r2SCAN+rVV10 gives K4Ra2PbAs4 (space group P63cm) a relative mass taken up as O2 in the first step of 0.8 %.
r2SCAN+rVV10 gives AgP2RhSe6 (space group P-31c) a relative mass taken up as O2 in the first step of 2.7 %.
r²SCAN predicts that Au3CuS2 (space group P-1) has a relative mass taken up as O2 in the first step of 8.9 %.
r2SCAN+rVV10 predicts that AsS3Sb (space group P21/c) has a relative mass taken up as O2 in the first step of 13.7 %.
r²SCAN gives Li2PtS3 (space group C2/m) a relative mass taken up as O2 in the first step of 21.0 %.
r²SCAN gives CuPS4Tl2 (space group C2) a relative mass taken up as O2 in the first step of 3.8 %.
r²SCAN predicts that Ag3Au3Cu2S4 (space group R-3m) has a relative mass taken up as O2 in the first step of 10.9 %.
r²SCAN predicts that AgAsCd (space group Pnma) has a relative mass taken up as O2 in the first step of 8.1 %.
r²SCAN gives CuIn2LiSe4 (space group I-4) a relative mass taken up as O2 in the first step of 1.9 %.
r2SCAN+rVV10 gives NaLaTe4 (space group P4/nbm) a relative mass taken up as O2 in the first step of 1.9 %.
r2SCAN+rVV10 gives Cd2CsSe3 (space group C2) a relative mass taken up as O2 in the first step of 6.9 %.
r2SCAN+rVV10 gives Na2Te7 (space group R-3) a relative mass taken up as O2 in the first step of 5.1 %.